At the HSE06 level, the Ga_Si defect near the interface of SiO2 with the polar faces of Al0.25Ga0.75N (2.3 Å into the amorphous SiO2 from interface 1, the metal face, (0001), of Al0.25Ga0.75N against SiO2, at a site bonded to 4 O) (remark: one site in one model; a metastable level; includes a wider rearrangement of the stack; involves a charge at which the stack's own anions bond to each other; not converged with the cell's size; this method missed its lab check) shows an energy of the +1/0 transition level relative to the valence-band edge of Al0.25Ga0.75N of 0.65 eV, a depth of the (+1/0) level below the Al0.25Ga0.75N conduction band minimum of 3.07 eV, a defect level (+1/0) above E_V of a-SiO2 of 1.66 eV and an E_CBM(a-SiO2) − ε(+1/0) of 5.82 eV.

At the HSE06 level, a complex of one nitrogen vacancy and 2 hydrogen atoms near the interface of Si3N4 on the polar surfaces of Al0.25Ga0.75N (1.2 Å into the amorphous Si3N4 from interface 1, the metal face, (0001), of Al0.25Ga0.75N against Si3N4) (remark: one site in one model; the defect moves or rebonds away from this site; this method missed its lab check) shows an energy of the +3/+1 transition level relative to the valence-band edge of Al0.25Ga0.75N of 1.51 eV.

At the HSE06 level, H_i near the Al2O3/Al0.25Ga0.75N(0001) interface (0.9 Å into the Al0.25Ga0.75N from interface 2, the N face, (000-1), of Al0.25Ga0.75N against Al2O3, bonded to 1 N at charge +1, bonded to 2 Al at charge -1) (remark: one site in one model; its depth differs with its charge; this method missed its lab check) shows an energy of the +1/-1 transition level relative to the valence-band edge of Al0.25Ga0.75N of 3.33 eV, a depth of the (+1/-1) level below the Al0.25Ga0.75N conduction band minimum of 0.39 eV, a defect level (+1/-1) above E_V of a-Al2O3 of 4.36 eV and an E_CBM(a-Al2O3) − ε(+1/-1) of 1.08 eV.